DFT results

r2SCAN+rVV10 predicts that Na₂Th₂Ir₅Si₅ (Amm2, orthorhombic) has a ρ_calc of 10.34 g cm⁻³, an energy above the lowest-energy combination of other phases of 80 meV per atom, an E_coh per atom of 6.36 eV per atom and an electronic density of states at the Fermi level N(EF) of 0.42 per eV per atom. r²SCAN gives YAl₃C₃ (Pbca, orthorhombic) a ρ_calc of 3.90 g cm⁻³, an energy above the lowest-energy combination of other phases of -81 meV per atom and an E_coh per atom of 5.82 eV per atom. r²SCAN predicts that Ti₂GaGeSbTe (P4̄m2, tetragonal) has a ρ_calc of 7.01 g cm⁻³, an E_coh per atom of 3.98 eV per atom and an electronic density of states at the Fermi level N(EF) of 0.506 per eV per atom. r²SCAN predicts that KGdO₂ (R3̄m, rhombohedral) has a shear modulus of 50 GPa and an elastic modulus (E) of 126 GPa. r²SCAN gives AgCu2TaTe4 (P-42m) an atomic volume of 28.6 Å3/atom. HSE06 gives NaH₂S₃ (P1, triclinic) a theoretical smallest direct gap of 3.50 eV. r2SCAN+U predicts that Mg₃V₂O₈ (P4₃32, cubic) has a total magnetic moment per atom of 0.00 μ_B/atom. LAK gives Sr₁₃Ca₂₇Al₂P₂₈ (P3, trigonal) an atomic volume of 28.6 Å3/atom. r²SCAN predicts that Ta₄Re₄C (P4/mmm, tetragonal) has an atomic volume of 15.1 Å3/atom. r2SCAN+U predicts that Cu₂B₄O₇ (I4₁cd, tetragonal) has a formation enthalpy of -2.12 eV per atom. r2SCAN+rVV10 predicts that 3C-GaP has a total magnetic moment per atom of 0.00 μ_B/atom. r²SCAN gives Ca₁₆La₇BeSb₈O₄₈ (P1, triclinic) (remark: the magnetic order is undecided) a site magnetic moment (max.) of 0.11 μ_B, a magnetisation μ0M of 0.01 T and an absolute spin polarisation at the Fermi level of 79 %.